| Compound | Symmetry | Case | Functional | Remark | Result |
|---|---|---|---|---|---|
| Ba2 Si1 Te4 | P2_1/m | (10-1)-oriented surface, Ba-terminated, with Te beneath, from the bulk band edges | r²SCAN+rVV10 | - | E_vac − E_VBM 4.16 eV |
| CaAl4S7 | Pmn21 | Al on S's site, site 4b at 0.24 0.82 0.35 | DD-RSH-CAM | further charges may be stable | (3+/+) thermodynamic transition level above the valence band edge 2.53 eV; (3+/+) thermodynamic transition level below the conduction band edge 2.96 eV; (+/-) thermodynamic transition level above the valence band edge 3.36 eV; (+/-) thermodynamic transition level below the conduction band edge 2.14 eV; (-/3-) thermodynamic transition level above the valence band edge 4.68 eV; (-/3-) thermodynamic transition level below the conduction band edge 0.81 eV |
| Na6(PO4)2·H2O | C2/c | (110) surface, ending in half a plane of O over half a plane of O and H, from the bulk band edges | r2SCAN | - | electron affinity 1.11 eV |
| B1 Ca3 N3 | P4/mmm | (110)-oriented surface, B1 Ca3 N3-terminated, with B1 Ca3 N3 beneath, from the bulk band edges | r2SCAN | - | E_vac − E_VBM 2.56 eV |
| Cl9 Cs3 In2 | R-3c | neutral In-site vacancy, μ_In at the In-rich limit | r²SCAN+rVV10 | - | formation energy E_f 6.77 eV |
| C20H14O2 | P-1 | C vacancy, site 2i at 0.25 0.27 0.47 | HSE06 | - | (+/0) thermodynamic transition level above the valence band edge 0.10 eV; (+/0) thermodynamic transition level below the conduction band edge 3.48 eV |
| 4H-SiC | P63mc | Mg on Si's site, site 2a at 0 0 0, in the growth that favours it most | r²SCAN with HSE06 band edges | further charges may be stable | formation energy (charge -1, Fermi level at VBM) 4.92 eV; formation energy (charge -2, Fermi level at VBM) 6.21 eV |
| orthorhombic SiS2 | Ibam | neutral Si vacancy, Si-rich | r²SCAN+rVV10 | - | formation energy E_f 5.02 eV |
| 3R-MoSe2 | R3m | interstitial Mo | r²SCAN+rVV10 with HSE06 band edges | - | PL band width W(300 K) for hole capture by the 0 state 0.20 eV |
| In1 O6 Rh1 Sr3 | R-3c | La incorporated on the Sr sublattice, optimal growth conditions for forming the defect | r²SCAN with HSE06 band edges | further charges may be stable | formation energy for E_F in the middle of the band gap 0.50 eV |
| Al4TiO8 | C2/m | O vacancy, site 4i at 0.36 0 0.54 | r²SCAN with HSE06 band edges | further charges may be stable | (2+/+) thermodynamic transition level above the valence band edge 3.19 eV; (2+/+) thermodynamic transition level below the conduction band edge 0.98 eV |
| LaSbTe | P4/nmm | (101) surface, ending in Te over Sb | r²SCAN+rVV10 | - | direction-averaged surface stress (tensile positive) 1.1 N/m |
| 2H-MoS2 | P6_3/mmc | Au at an interstitial site, optimal growth conditions for forming the defect | r²SCAN+rVV10 with HSE06 band edges | further charges may be stable | formation energy for E_F in the middle of the band gap 2.60 eV |
| Nb6InSb | Pm-3 | (110) surface, ending in half a plane of InSb over 2 Nb | r2SCAN | - | surface energy 2.09 J/m^2 |
| MgHgS2 | P3m1 | Hg on S's site, site 1a at 0 0 0.63 | HSE06 | - | (2+/0) thermodynamic transition level above the valence band edge 1.51 eV; (2+/0) thermodynamic transition level below the conduction band edge 0.22 eV |
| K6MnS4 | P63mc | (10-10) surface, ending in K over 2 K, from the bulk band edges | HSE06 | - | E_vac − E_VBM 3.02 eV |
| LiNbCl6 | R-3 | Mg on Li's site | r²SCAN+rVV10 with HSE06 band edges | further charges may be stable; The perfect crystal gains by a distortion that a defect or a carrier set off in another calculation, so it is probably unstable at 0 K, and these numbers are for the undistorted form | (+/0) thermodynamic transition level above the valence band edge 2.62 eV; (+/0) thermodynamic transition level below the conduction band edge 0.51 eV |
| alpha-GaPO4 | P3121 | S on O's site, site 6c at 0.13 0.73 0.8 | HSE06 | - | (2+/+) thermodynamic transition level above the valence band edge 0.77 eV; (2+/+) thermodynamic transition level below the conduction band edge 5.91 eV; (+/0) thermodynamic transition level above the valence band edge 1.52 eV; (+/0) thermodynamic transition level below the conduction band edge 5.16 eV |
| Ca1 O8 P2 Sr2 | R-3m | (10-11)-oriented surface, terminated by half a plane of Ca, with Sr beneath | r2SCAN | - | surface energy 0.75 J/m^2 |
| half-Heusler ScNiSb | F-43m | As on Sb's site, in the growth that favours it most | r²SCAN with HSE06 band edges | - | formation energy (charge 0, Fermi level at VBM) 0.22 eV |
| Cd1 Ga4 Sb4 Se1 | R3m | Sb antisite on the Se site, optimal growth conditions for forming the defect | r²SCAN+rVV10 with HSE06 band edges | - | formation energy for E_F in the middle of the band gap 0.28 eV |
| SrGa2Ge2O8 | P21/c | Tm on Sr's site, in the growth that favours it most | r²SCAN with HSE06 band edges | further charges may be stable | formation energy (charge +1, Fermi level at VBM) -1.79 eV |
| WRu7 | P-6m2 | neutral Ru vacancy, site 3j at 0.5 0.5 0, Ru-rich | r2SCAN | - | unrelaxed defect formation energy 2.94 eV; ΔM_tot 0.0 Bohr magnetons |
| C4H6CdClN3O3S | P-1 | (10-1)-oriented surface, terminated by O (out of OH), with H (out of HS), S (out of HS), CO2H, H (out of OH) and C beneath, from the bulk band edges | HSE06 | - | E_vac − E_VBM 8.53 eV |
| Nb2 Pd3 Se8 | Pbam | W incorporated on the Nb sublattice, optimal growth conditions for forming the defect | r²SCAN with HSE06 band edges | further charges may be stable | formation energy for E_F in the middle of the band gap 0.23 eV |
| Dy2 O3 | Ia-3 | F incorporated on the O sublattice, optimal growth conditions for forming the defect | r²SCAN with HSE06 band edges | further charges may be stable | formation energy for E_F in the middle of the band gap -1.45 eV |
| α-ZnP2O6 | - | (010)-oriented surface, terminated by 2 O, with Zn beneath, from the bulk band edges | HSE06 | - | electron affinity 4.06 eV |
| YSc2In3Se6 | C2/m | Y on Sc's site, in the growth that favours it most | r²SCAN+rVV10 with HSE06 band edges | - | formation energy (charge 0, Fermi level at VBM) 0.02 eV |
| La1 Ni1 P1 | P6_3/mmc | (10-14)-oriented surface, NiP-terminated, with 2 La beneath | r2SCAN | - | direction-averaged surface stress (tensile positive) 0.8 N/m |
| Bi1 I1 O4 | Pca2_1 | Cl incorporated on the O sublattice, 4a position, fractional coordinates 0.15, 0.7, 0.23, equilibrated with the crystal's decomposition phases | r²SCAN+rVV10 with HSE06 band edges | - | formation energy (charge +1, Fermi level at VBM) 0.54 eV; formation energy (charge 0, Fermi level at VBM) 3.17 eV; formation energy (charge -1, Fermi level at VBM) 5.56 eV |
| Au4 Ge3 Si1 Sr2 | P-4m2 | (112)-oriented surface, AuGe-terminated, with Sr2Au2GeSi beneath | r2SCAN | - | direction-averaged surface stress (tensile positive) 1.2 N/m |
| Cd2 S1 Se1 | P-4m2 | N incorporated on the Se sublattice | HSE06 | further charges may be stable | (0/-) thermodynamic transition level above the valence band edge 0.40 eV; (0/-) thermodynamic transition level below the conduction band edge 1.36 eV |